| Crystal | Case | Theory | Remark | Result |
|---|---|---|---|---|
| gas-phase dissociative ionization e⁻ + TaMe4 → TaMe3⁺ + CH3 + 2 e⁻ | - | PBE0-D3(BJ)//ωB97X-D3(BJ) | not checked against measurements; a structure keeps a stray imaginary mode | reaction threshold energy from thermochemistry at 0 K 9.12 eV |
| AlN with dual cation substitution by Mg (16.7%) and Hf (16.7%) in the layered-hexagonal (h-BN-type) phase, layers held planar | zero stress, one Al32Mg8Hf8N48 special quasirandom structure (SQS) | DFT (r2SCAN) | not checked against measurements | ΔE relative to wurtzite 102.3 meV per formula unit |
| a-SiO2 with a surface OH coverage of 4.1 per nm² | reaction O-H* + HfCp(NMe2)3 → O-Hf(C5H5)(NMe2)2* + HNMe2 (HfCp(NMe2)3 = (cyclopentadienyl)tris(dimethylamido)hafnium) at a full inhibitor layer of benzotriazole (bound by benzotriazole + OH* → C6H4N3* + H2O; 2.1 per nm²), 1.45 nm² supercell | optB88-vdW//r2SCAN+rVV10 | not checked against measurements; one patch of a glass that a learned potential made; the slab has a lower form | reaction energy from the separated reactants to the adsorbed products -2.04 eV; reaction energy including product desorption, relative to the separated reactants -1.57 eV |
| CH3O adsorbed on Mo(110) precovered with 7.1 F per nm² | 1.12 nm² cell | optB88-vdW//rev-vdW-DF2 | the same calculation in rev-vdW-DF2 missed its lab check on clean surfaces | formation energy referenced to gas-phase CH4, H2O and H2 -0.50 eV; change in adsorption energy relative to the clean surface (positive = weaker binding) 0.13 eV |